Q: What does HSE06 hybrid DFT give for B at an interstitial site (B_i) in ZnInGaO4 (#160) (ordered approximant, net defect charge +3 e)?
A: The d(B–O) to the closest O atom is 1.37 Å, the B–O stretching force constant for the nearest O atom is 26.5 eV/Å², the distance from B to each of its 2nd to 3rd closest O neighbors is 1.40 Å, the bond-stretching force constant between boron and each of its 2nd to 3rd closest oxygen atoms is 21.0 eV/Å², the B-Zn bond length (2 nearest Zn atoms) is 2.41 Å and the B–Zn stretching force constant for the 2 nearest Zn neighbors is 5.0 eV/Å².